First-principles data

According to DFT (PBEsol), KNaSbH [P3m1, #156] has an electron band mass of 0.24 m₀.
According to optB88-vdW, Mg4HgZnTe6 [P3m1, #156] has an electron band mass of 0.09 m₀.